Simulation summary

1. reaction Cu(hfac)(vtms)* → Cu(vtms)* + hfac* on Al-terminated θ-CuAl2(001) precovered with 5.5 C2H5 per nm², 1.83 nm² cell, hfac: hexafluoroacetylacetonate, vtms: vinyltrimethylsilane, SiC5H12: harmonic transition-state theory on RPBE//rev-vdW-DF2 (remark: the surface itself rearranges; it may split as it lands; the layer rearranges into a higher form than its reference, and a lower one may exist; no saddle was found on the path; may be too fast, as any rise to the separated fragments isn't counted; the reactant is unbound in this method, so this means little) log10 of the forward rate constant in s⁻¹ (200 °C) -29.1, log10 of the forward rate constant in s⁻¹ (300 °C) -22.0, log10 of the forward rate constant in s⁻¹ (400 °C) -17.0